{"compound": "CsVN2", "space_group": "Fd-3m", "system": "(111)-oriented surface", "method": "r2SCAN meta-GGA", "surface energy [J/m²]": 1.12}
{"compound": "KTlSe3", "space_group": "P21/c", "system": "(120)-oriented surface", "method": "r2SCAN meta-GGA", "surface energy [J/m²]": 0.13}
{"compound": "MoZn7", "space_group": "Fm-3m", "system": "(110)-oriented surface", "method": "r2SCAN meta-GGA", "surface energy [J/m²]": 1.36}
{"compound": "Fe3Rh", "space_group": "P4/mmm", "system": "(102)-oriented surface", "method": "r2SCAN meta-GGA", "surface energy [J/m²]": 2.44}